DFT results

Compound, Symmetry, Functional, Result
Ba5Sb, P4/mmm, r2SCAN, cohesive energy 2.59 eV/atom; states at Fermi level 0.51 per eV per atom; unenhanced Sommerfeld coefficient 7.26 mJ/(mol K²); density 3.80 g/cm³; states at Fermi level with spin-orbit coupling 0.51 per eV per atom
Li2PaSnSe4, P2/m, r2SCAN, cohesive energy 4.11 eV/atom; density 5.72 g/cm³
Br2Ce2Ge, R-3m, r2SCAN+rVV10, cohesive energy 4.76 eV/atom; density 5.27 g/cm³